DFT results

wurtzite GaN with La on 16.7% of the cation sites, (0001) film at -3% biaxial strain, one quasi-random Ga40La8N48 cell / r2SCAN+rVV10 / density ρ: 6.491 g/cc / effective polar optical phonon frequency in the plane normal to c: 476 cm⁻¹ / effective polar phonon frequency (∥ c): 454 cm⁻¹
hexagonal WC [No. 187], random distribution of Si on the W sublattice, c = 2.9/100 per lattice site, or 6% relative to W sites only / GGA-PBEsol / density ρ: 15.1 g/cc / volumetric strain with respect to the ideal crystal with an equal number of sites (error bar of at least 0.5 percentage points): -0.5 %
tetragonal HfO2:Lu,Ta (P42/nmc, 12.5% Lu and 12.5% Ta relative to all cations), cell and ions relaxed to zero stress, single Hf24Lu4Ta4O64 SQS cell / r2SCAN+rVV10 (remark: the tetragonal cell is distorted, and is tetragonal only on average) / density ρ: 10.513 g/cc / effective polar-mode frequency: 209 cm⁻¹
non-crystalline SiO2 / r2SCAN+rVV10 (remark: a learned potential made the glass) / density (ρ): 2.24 g/cc
o-ZrO2 (Pca21) with Ce on 12.5% of cation sites in a clustered arrangement, unstrained Zr28Ce4O64 supercell / r2SCAN+rVV10 / density ρ: 6.160 g/cc / effective polar-mode frequency: 286 cm⁻¹
polar orthorhombic (Pca21) HfO2 with Gd on 6.25% of the cation sites and F on 3.12% of the anion sites, stress-free, one quasi-random Hf30Gd2O62F2 cell / r2SCAN+rVV10 / density ρ: 10.333 g/cc / effective polar-mode frequency: 305 cm⁻¹
wurtzite GaN with Ca on 8.33% of the cation sites and Zr on 8.33% of the cation sites, stress-free, one quasi-random Ga40Ca4Zr4N48 cell / r2SCAN+rVV10 / density ρ: 5.712 g/cc / effective polar optical phonon frequency in the plane normal to c: 523 cm⁻¹ / effective polar phonon frequency (∥ c): 471 cm⁻¹
solid W(C4H6)(C5H5)(allyl) (C4H6 has SMILES C=CC=C), hypothetical molecular crystal isostructural with its molybdenum counterpart, space group P21/c, 4 formula units per primitive cell / rev-vdW-DF2 / density ρ: 2.308 g/cc / unique-axis length: 7.374 Å
Ba-doped m-ZrO2 (P21/c), 3.12 cat% Ba, with 1.56% compensating O vacancies, epitaxial constraint: polar phase (001), biaxial strain -1%, orientation of lowest energy for this phase, 1 SQS, Zr31BaO63 / r2SCAN+rVV10 / density ρ: 5.958 g/cc / effective polar-mode frequency: 351 cm⁻¹
HfO2 with the monoclinic P21/c structure and dual cation substitution by In (6.25%) and Ta (6.25%), cell and ions relaxed to zero stress, single Hf28In2Ta2O64 SQS cell / r2SCAN+rVV10 / density ρ: 10.032 g/cc / effective polar-mode frequency: 341 cm⁻¹
Pca2₁ HfO2 with 3.12% Pb on cation sites, compensated by vacancies on 1.56% of O sites, cell and ions relaxed to zero stress, single Hf31PbO63 SQS cell / r2SCAN+rVV10 / density ρ: 10.522 g/cc / effective polar-mode frequency: 305 cm⁻¹
wurtzite-structure AlN containing 8.33 at.% calcium and 8.33 at.% silicon relative to total cations, (0001)-oriented film at 0% biaxial strain, single Al40Ca4Si4N48 special quasirandom structure / r2SCAN+rVV10 / density ρ: 3.257 g/cc / effective polar optical phonon frequency in the plane normal to c: 636 cm⁻¹ / effective polar phonon frequency (∥ c): 578 cm⁻¹
Be-doped m-Hf0.5Zr0.5O2 (P21/c), 9.38 cat% Be, with 4.69% compensating O vacancies, cell and ions relaxed to zero stress, single Zr15Hf14Be3O61 SQS cell / r2SCAN+rVV10 / density ρ: 7.307 g/cc / effective polar-mode frequency: 356 cm⁻¹
monoclinic ZrO2 (P21/c) containing Ta substituents at 12.5% of cation sites, with charge neutrality kept by cation vacancies at 3.12% of cation sites, cell and ions relaxed to zero stress, single Zr27Ta4O64 SQS cell / r2SCAN+rVV10 / density ρ: 6.322 g/cc / effective polar-mode frequency: 344 cm⁻¹
polar orthorhombic (Pca21) ZrO2, (011) growth plane, -2% biaxial strain / r2SCAN+rVV10 / density ρ: 6.169 g/cc / effective polar-mode frequency: 319 cm⁻¹
gallium and scandium co-doped monoclinic ZrO2 (P21/c) on 6.25% and 6.25% of cation sites respectively, with 3.12% of O sites vacant for charge compensation, cell and ions relaxed to zero stress, single Zr28Ga2Sc2O62 SQS cell / r2SCAN+rVV10 / density ρ: 5.633 g/cc / effective polar-mode frequency: 341 cm⁻¹